Calculated properties

Ag4Ca2Ba2As3P (Cm) by optB86b-vdW (remark: doubtful: it includes the strain energy of another functional's geometry) → energy relative to the composition-weighted average of BaCaAg2As2 and BaCaAg2P2 in their P-3m1 forms 2.358 meV atom⁻¹